Simulation summary

[r2SCAN+rVV10] C5H6N2O2S (#2): stiffness coefficient c44 = 3.6 GPa, stiffness coefficient c55 = 8.6 GPa, stiffness coefficient c66 = 8.2 GPa, stiffness coefficient c14 = -0.5 GPa, stiffness coefficient c15 = -0.6 GPa, stiffness coefficient c16 = 1.4 GPa
[r2SCAN] BaGaTaO5 (#15) (remark: elastically unstable): stiffness coefficient c46 = 22.6 GPa
[r2SCAN+rVV10] Ba2Au2BiSb (P-6m2): stiffness coefficient c11 = 112 GPa, stiffness coefficient c12 = 49.1 GPa, stiffness coefficient c13 = 23.6 GPa, stiffness coefficient c33 = 60.5 GPa, stiffness coefficient c44 = 25.6 GPa
[r2SCAN+rVV10] BaLaI4 (#15): stiffness coefficient c46 = -0.7 GPa
[r2SCAN] Rb4Ge3B6O17 (#9): stiffness coefficient c11 = 96.3 GPa, stiffness coefficient c12 = 22.8 GPa, stiffness coefficient c13 = 7.5 GPa, stiffness coefficient c22 = 104 GPa, stiffness coefficient c23 = 20.3 GPa, stiffness coefficient c33 = 88.4 GPa
[r2SCAN+rVV10] monoclinic potassium hexabromotellurate: stiffness coefficient c44 = 9.7 GPa, stiffness coefficient c55 = 8.4 GPa, stiffness coefficient c66 = 5.2 GPa, stiffness coefficient c15 = 1.2 GPa, stiffness coefficient c25 = -0.1 GPa, stiffness coefficient c35 = -1.5 GPa
[r2SCAN] Sr3PdSn3 (#12): stiffness coefficient c46 = 2.7 GPa
[r2SCAN] Y4NiRh3 (#47): stiffness coefficient c44 = 32.6 GPa, stiffness coefficient c55 = 36.0 GPa, stiffness coefficient c66 = 36.2 GPa
[r2SCAN] Sc2RuAg (#225): stiffness coefficient c11 = 168 GPa, stiffness coefficient c12 = 98.4 GPa, stiffness coefficient c44 = 45.3 GPa
[r2SCAN+U] LaCoB3O7 (Cmme): stiffness coefficient c11 = 369 GPa, stiffness coefficient c12 = 133 GPa, stiffness coefficient c13 = 96.4 GPa, stiffness coefficient c22 = 438 GPa, stiffness coefficient c23 = 109 GPa, stiffness coefficient c33 = 366 GPa
[r2SCAN] CuZn2MnSe4 (#121): stiffness coefficient c11 = 74.9 GPa, stiffness coefficient c12 = 56.4 GPa, stiffness coefficient c13 = 54.9 GPa, stiffness coefficient c33 = 83.8 GPa, stiffness coefficient c44 = 28.6 GPa, stiffness coefficient c66 = 24.3 GPa
[r2SCAN+rVV10] Bi3Te4 (#65): stiffness coefficient c44 = 11.3 GPa, stiffness coefficient c55 = 31.5 GPa, stiffness coefficient c66 = 11.6 GPa
[r2SCAN] ScHfPtZn (#216): stiffness coefficient c11 = 173 GPa, stiffness coefficient c12 = 117 GPa, stiffness coefficient c44 = 55.1 GPa
[r2SCAN] HfCu2Zn5 (#71): stiffness coefficient c11 = 139 GPa, stiffness coefficient c12 = 105 GPa, stiffness coefficient c13 = 82.6 GPa, stiffness coefficient c22 = 179 GPa, stiffness coefficient c23 = 88.9 GPa, stiffness coefficient c33 = 206 GPa
[r2SCAN] Zr3FeIr2Ga2Al (#8): stiffness coefficient c11 = 279 GPa, stiffness coefficient c12 = 115 GPa, stiffness coefficient c13 = 108 GPa, stiffness coefficient c22 = 216 GPa, stiffness coefficient c23 = 110 GPa, stiffness coefficient c33 = 282 GPa
[r2SCAN] CaPd3Cu2 (#191): stiffness coefficient c11 = 184 GPa, stiffness coefficient c12 = 80.7 GPa, stiffness coefficient c13 = 85.0 GPa, stiffness coefficient c33 = 227 GPa, stiffness coefficient c44 = 49.9 GPa